First-principles data

Q: What does MVS give for monoclinic SrGe5Te6 (#12)?
A: The calculated minimum direct energy gap is 1.002 eV.